DFT results

| Formula | Space group | Case | Theory | Remark | Result |
|---|---|---|---|---|---|
| Sn2Ir2SeS | No. 7 | - | DFT-HSE06 | - | theoretical band gap 1.1 eV |
| HfGa2O5 | No. 63 | - | DFT (LDA) | - | theoretical smallest direct gap 3.434 eV |
| Mn2Co3Ge | P-3m1 | at 6 GPa | PBEsol+DMFT | - | theoretical band gap 0.0 eV |
| ScHgCuTe3 | No. 8 | - | DFT-PBEsol | without LO-TO splitting | highest zone-center phonon frequency 247 cm-1 |
| AlNaMg2Te4 | No. 121 | - | MACE-MPA-0 (machine-learned potential) | - | bulk modulus 28 GPa |
| Ba2Cu2Cd2Te5 | C2/m | - | DD-RSH-CAM | - | theoretical smallest direct gap 1.831 eV |
| Ni5Ba6O15 | No. 155 | (10-10) in-plane biaxial strain of +2% | PET-OMat-S (machine-learned potential) | - | volume 15 Å³/atom |
| Cr3Ti3CN5 | No. 156 | - | AM05 | doubtful: it includes the strain energy of another functional's geometry | formation energy -1.0 eV/atom |
| MgMn2SiO6 | R3 | - | DFT-r2SCAN | not the ground state | volume 10 Å³/atom |
| Fe3CaO4 | No. 221 | parallel spins | HSEsol | - | largest spin moment on one atom 3.528 μB |
| YLaO3 | No. 187 | (0001) in-plane biaxial strain of -0.8% | DFT-HSE06 | - | volume 20 Å³/atom |
| ZnIrY2 | No. 123 | - | DFT-PBEsol | - | lowest optical phonon at the zone centre (negative if imaginary) 99.16 cm⁻¹ |
| ZrSrTeO6 | No. 149 | P = 6 GPa | DFT-PBEsol | - | volume 14 Å³/atom |
| WSn2S5Se | P3m1 | - | DFT-HSE06 | - | theoretical band gap 0.0 eV |
| L12 AgPt3 | No. 221 | uniaxial strain ∥ [110]: +0.5% | DFT (LDA) | doubtful | density of states within about 0.2 eV of the Fermi level 0.952 states/eV per atom |
| ReAgO4 | No. 110 | - | DFT-HSE06 | doubtful: it relaxed to a cell whose proportions differ from the given one's by over 8% | elastic Debye temperature 130.4 K |